## Mg2NF (space group R-3m)
r²SCAN results
electron density of states mass: 0.33 m_e
effective density of conduction states at 300 K: 4.8e+18 per cm³
hole mass: 1.8 m_e
hole density of states mass: 5.7 m_e
effective density of valence states at 300 K: 3.4e+20 per cm³
distance to the next valence band: 0.00 eV

## tetragonal GaN (space group No. 136)
r²SCAN results
electron density of states mass: 0.20 m_e
effective density of conduction states at 300 K: 2.2e+18 per cm³
distance to the next conduction band: 2.86 eV
hole mass: 1.3 m_e
hole density of states mass: 2.7 m_e
effective density of valence states at 300 K: 1.1e+20 per cm³
experiment: GaN (phase not stated): hole mass 0.6 m_e (4 K)

## orthorhombic BaAgPuS3 (space group No. 63)
r2SCAN+rVV10 results
electron density of states mass: 5.0 m_e
effective density of conduction states at 300 K: 2.8e+20 per cm³
distance to the next conduction band of its spin: 0.03 eV
distance to the conduction bottom of the other spin: 0.66 eV
hole mass: 1.3 m_e
hole density of states mass: 0.91 m_e

## hexagonal NdTa7O19 (space group No. 188)
r²SCAN results
electron density of states mass: 6.7 m_e
effective density of conduction states at 300 K: 4.3e+20 per cm³
distance to the next conduction band: 0.00 eV
hole mass: 10 m_e
hole density of states mass: 9.6 m_e
effective density of valence states at 300 K: 7.4e+20 per cm³